formula	system	method	remark	result
gaseous ZrH2F⁻	triplet, anion of: fluorodihydridozirconium	B2GP-PLYP-D3(BJ)//ωB97X-D3(BJ)	the singlet is spin-contaminated, so the true gap may differ much; a ground state's spin is unsure	electronic energy difference (singlet minus triplet) -0.04 eV
gaseous AgS⁺	triplet, cation of: silver monosulfide	r2SCAN-D4//ωB97X-D3(BJ)	the singlet is spin-contaminated, so the true gap is probably about twice this	electronic energy difference (singlet minus triplet) 0.35 eV
gaseous RhBr2⁺	triplet, cation of: rhodium dibromide	PBE0-D3(BJ)//ωB97X-D3(BJ)	the singlet is spin-contaminated, so the true gap is probably about twice this; a ground state's spin is unsure	electronic energy difference (singlet minus triplet) 0.20 eV
gaseous Ir(OH)2⁻	triplet, anion of: dihydroxoiridium	B2GP-PLYP-D3(BJ)//ωB97X-D3(BJ)	the singlet is spin-contaminated, so the true gap is probably about twice this	electronic energy difference (singlet minus triplet) 0.28 eV
gaseous MoH2F3⁺	triplet, rearranged, cation of: trifluorodihydridomolybdenum	r2SCAN-D4//ωB97X-D3(BJ)	the singlet is spin-contaminated, so the true gap is probably about twice this	electronic energy difference (singlet minus triplet) 0.36 eV
gaseous IrCp	name: (cyclopentadienyl)iridium	r2SCAN-D4//ωB97X-D3(BJ)	the singlet is spin-contaminated, so the true gap is probably about twice this	electronic energy difference (singlet minus triplet) 0.33 eV
gaseous IrF3Cl⁻	triplet, anion of: chlorotrifluoroiridium	PBE0-D3(BJ)//ωB97X-D3(BJ)	the singlet is spin-contaminated, so the true gap is probably about twice this	electronic energy difference (singlet minus triplet) 0.36 eV
gaseous TiCl(NMe2)	name: chloro(dimethylamido)titanium	r2SCAN-D4//ωB97X-D3(BJ)	the singlet is spin-contaminated, so the true gap is probably about twice this	electronic energy difference (singlet minus triplet) 0.39 eV
gaseous TaFCl⁻	triplet, anion of: chlorofluorotantalum	PBE0-D3(BJ)//ωB97X-D3(BJ)	the singlet is spin-contaminated, so the true gap is probably about twice this; a ground state's spin is unsure	electronic energy difference (singlet minus triplet) 0.21 eV
gaseous FeCp(SiH3)(CO)	name: carbonyl(cyclopentadienyl)(silyl)iron	r2SCAN-D4//ωB97X-D3(BJ)	the singlet is spin-contaminated, so the true gap may differ much	electronic energy difference (singlet minus triplet) 0.22 eV
gaseous HfBr⁻	triplet, anion of: hafnium monobromide	r2SCAN-D4//ωB97X-D3(BJ)	the singlet is spin-contaminated, so the true gap is probably about twice this	electronic energy difference (singlet minus triplet) 0.28 eV
gaseous SF⁺	triplet, cation of: sulfur monofluoride	r2SCAN-D4//ωB97X-D3(BJ)	the singlet is spin-contaminated, so the true gap is probably about twice this	electronic energy difference (singlet minus triplet) 0.39 eV
gaseous WF2Cl⁻	triplet, anion of: chlorodifluorotungsten	ωB97M-V//ωB97X-D3(BJ)	the singlet is spin-contaminated, so the true gap is probably about twice this	electronic energy difference (singlet minus triplet) 0.30 eV
gaseous SnCp⁻	triplet, rearranged, anion of: (cyclopentadienyl)tin	ωB97M-V//ωB97X-D3(BJ)	the singlet is spin-contaminated, so the true gap is probably about twice this	electronic energy difference (singlet minus triplet) 0.17 eV
gaseous TaS⁺	triplet, cation of: tantalum monosulfide	ωB97M-V//ωB97X-D3(BJ)	the singlet is spin-contaminated, so the true gap is probably about twice this; a ground state's spin is unsure	electronic energy difference (singlet minus triplet) 0.01 eV
gaseous TiCl2(OH)⁻	triplet, anion of: dichloro(hydroxo)titanium	PBE0-D3(BJ)//ωB97X-D3(BJ)	the singlet is spin-contaminated, so the true gap may differ much; a structure keeps a stray imaginary mode	electronic energy difference (singlet minus triplet) 0.25 eV
gaseous MoCpF2⁻	triplet, anion of: (cyclopentadienyl)difluoromolybdenum	ωB97M-V//ωB97X-D3(BJ)	-	electronic energy difference (singlet minus triplet) 0.22 eV; relative electronic energy of the quintet state (triplet = 0) 0.49 eV
gaseous Zr(OEt)⁺	triplet, cation of: ethoxozirconium	PBE0-D3(BJ)//ωB97X-D3(BJ)	the singlet is spin-contaminated, so the true gap is probably about twice this	electronic energy difference (singlet minus triplet) 0.23 eV
gaseous MoI5⁻	triplet, anion of: molybdenum pentaiodide	B2GP-PLYP-D3(BJ)//ωB97X-D3(BJ)	the singlet is spin-contaminated, so the true gap is probably about twice this	electronic energy difference (singlet minus triplet) 0.33 eV
gaseous Pt(OH)2	name: dihydroxoplatinum	PBE0-D3(BJ)//ωB97X-D3(BJ)	the singlet is spin-contaminated, so the true gap may differ much; a ground state's spin is unsure	electronic energy difference (singlet minus triplet) 0.07 eV
gaseous PtBr2	name: platinum dibromide	ωB97M-V//ωB97X-D3(BJ)	the singlet is spin-contaminated, so the true gap is probably about twice this	electronic energy difference (singlet minus triplet) 0.26 eV
gaseous TiMe3⁻	triplet, anion of: trimethyltitanium	PBE0-D3(BJ)//ωB97X-D3(BJ)	the singlet is spin-contaminated, so the true gap may differ much; a ground state's spin is unsure	electronic energy difference (singlet minus triplet) 0.18 eV
gaseous Ni(NMe2)⁺	triplet, cation of: (dimethylamido)nickel	PBE0-D3(BJ)//ωB97X-D3(BJ)	the singlet is spin-contaminated, so the true gap is probably about twice this	electronic energy difference (singlet minus triplet) 0.11 eV
gaseous MoF2(OH)⁺	triplet, cation of: difluoro(hydroxo)molybdenum	PBE0-D3(BJ)//ωB97X-D3(BJ)	the singlet is spin-contaminated, so the true gap is probably about twice this	electronic energy difference (singlet minus triplet) 0.31 eV